First-principles data

With DFT (r2SCAN), we obtain for atomic Cu incorporated interstitially in silicon-rich a-SiN:H ([H] = 13 at.%) (charge: 0, configurational average over supercells) (remark: the glass is a bond-switching model; the guest binds to a flaw of the glass in some cells) a net spin moment (at the start of migration) of 1 μB, a distance from Cu to its nearest atom (at the start of migration) of 2.08 Å and a strain energy of the glass (at the start of migration) of 2.40 eV.
Calculations on an O vacancy near the interface of monoclinic HfO2(001) on amorphous SiO2 (2.5 Å into the monoclinic HfO2 from interface 1, at a site bonded to 4 Hf) with hybrid DFT (HSE06) (remark: one site in one model) yield a net spin moment (charge state +2) of 0.00 μB and a shortest distance across the vacancy, Hf-Hf (charge state +2) of 3.69 Å.
Calculations on an O vacancy near the interface of SiO2 on Si(001) (0.6 Å into the amorphous SiO2 from interface 2, at a site bonded to 2 Si) with hybrid DFT (HSE06) (remark: one site in one model) yield a net spin moment (charge state +2) of 0.00 μB and a shortest distance across the vacancy, Si-Si (charge state +2) of 4.70 Å.
With hybrid DFT (HSE06), we obtain for Pt interstitial inside the layer of free-standing monolayer 1T-PtS2 (remark: the same atoms are lower as another defect; such sites, shapes and spins missed their lab check) a net spin moment (charge +1) of 1 μB and a net spin moment (charge 0) of 0.0 μB.
With hybrid DFT (HSE06), we obtain for a C DB (three Si back bonds) with the DB atom replaced by N near the interface of SiO2 on the (0001) and (000-1) faces of 4H-SiC (depth 1.0 Å in the 4H-SiC, SiO2 on C-face (000-1), interface 2) (remark: one site in one model) a net spin moment (charge state 0) of 0.00 μB, a length of the N atom's shortest bond, to Si (charge state 0) of 1.77 Å and an intrinsic atomic orbital (IAO) charge of the N atom (charge state 0) of -1.04 e.
Calculations on Cl_Se point defect in suspended monolayer 1T-HfSe2 with hybrid DFT (HSE06) (remark: a carrier spreads over the cell; such sites, shapes and spins missed their lab check) yield a net spin moment (charge 0) of 1 μB, a distance from the Cl atom to its nearest neighbour, Hf (charge 0) of 2.73 Å and a Bader charge of the Cl atom (charge 0) of -0.75 e.
With hybrid DFT (HSE06), we obtain for Al adatom on free-standing monolayer GaS (remark: such sites, shapes and spins missed their lab check) a net spin moment (charge +2) of 1 μB, a distance from the Al atom to its nearest neighbour, S (charge +2) of 2.39 Å, a height of the Al atom above the sheet's outer atomic plane (charge +2) of 1.30 Å, a Bader charge of the Al atom (charge +2) of 1.60 e, a net spin moment (charge +1) of 0.0 μB and a distance from the Al atom to its nearest neighbour, S (charge +1) of 2.86 Å.
Calculations on Re on Hf's site beside a vacancy of S in free-standing monolayer 1T-HfS2 with hybrid DFT (HSE06) (remark: such sites, shapes and spins missed their lab check) yield a net spin moment (charge +2) of 3 μB, a distance from the Re atom to its nearest neighbour, S (charge +2) of 2.27 Å, a Bader charge of the Re atom (charge +2) of 1.30 e, a net spin moment (charge +1) of 2 μB, a distance from the Re atom to its nearest neighbour, S (charge +1) of 2.32 Å and a Bader charge of the Re atom (charge +1) of 1.09 e.
With hybrid DFT (HSE06), we obtain for the oxygen vacancy with 2 adjacent Hf replaced by 2 Al near the interface between amorphous HfO2 and amorphous In2O3 (d_int = 0.0 Å (in a-HfO2, from interface #1)) (remark: one site in one model) a net spin moment (charge state +1) of 1 μB and a largest Hirshfeld spin of one atom, on O (charge state +1) of 0.54 μB.
Calculations on one Ta atom on free-standing monolayer 1H-MoS2 with O in place of both S atoms of one column (at its deepest site) with r²SCAN+rVV10 (remark: a lower state that displaces an atom of the sheet isn't counted) yield a net spin moment of 1 μB.
Calculations on Zn_In in free-standing monolayer InSe with hybrid DFT (HSE06) (remark: such sites, shapes and spins missed their lab check) yield a net spin moment (charge -1) of 0.0 μB, a distance from the Zn atom to its nearest neighbour, Se (charge -1) of 2.52 Å and a Bader charge of the Zn atom (charge -1) of 0.62 e.
Calculations on the intralayer Se interstitial in freestanding monolayer 2H-WSe2 under 4% biaxial tensile strain with hybrid DFT (HSE06) (remark: the same atoms are lower as another defect; such sites, shapes and spins missed their lab check) yield a net spin moment (charge +2) of 0.0 μB and a net spin moment (charge +1) of 1 μB.